formula	space group	functional	interband ε_2 averaged over 800–2500 nm
Ru1 Zn5 Zr6	Cmmm, #65	DFT (r2SCAN)	41
Bi1 Ge2 Pd8	C2/m, #12	DFT (r2SCAN)	34
Mg2 Ni1 Sn2	C2/m, #12	DFT (r2SCAN)	31
B4 Ir3 Pd2 Y2	Fmmm, #69	DFT (r2SCAN)	27
Al3 La2 Sn1	Pmm2, #25	DFT (r2SCAN)	19
Ga6 La1 Y2	P6/mmm, #191	DFT (r2SCAN)	12
P6 Ta5 Ti5	Amm2, #38	DFT (r2SCAN)	50
Ge2 Mg8 Rh1	C2/m, #12	DFT (r2SCAN)	29
Ti2CoAl3	P63/mmc	DFT (r2SCAN)	39
Al10 Rh2 Y1	Cmcm, #63	DFT (r2SCAN)	48
Pt3 Rh1 Sn2	Pmc2_1, #26	DFT (r2SCAN)	38
In1 Ru1 Sc3	Fmmm, #69	DFT (r2SCAN)	40
Zr2RhIn	P4/mmm	DFT (r2SCAN)	37
S1 Sb3 Ti5	P6_3/mcm, #193	DFT (r2SCAN)	42
Ba2Pt6AlSi	R-3m	DFT (r2SCAN)	28
Al1 Ga1 Sc1	Immm, #71	DFT (r2SCAN)	28
AuTeSe4	C2/m	r2SCAN+rVV10	21
Ba3 Pt2 Sb4	C2/m, #12	r2SCAN+rVV10	23
Pd5 Ti3	Ibam, #72	DFT (r2SCAN)	33
Ge1 Hf4 N2	Cmcm, #63	DFT (r2SCAN)	36
MgCu2Au8	C2/m	DFT (r2SCAN)	31
Co1 La2 N3	Immm, #71	DFT (r2SCAN)	5.8
Zr4CuC2	Cmcm	DFT (r2SCAN)	32
Ba2 P1 Pd6 Zn1	R-3m, #166	DFT (r2SCAN)	24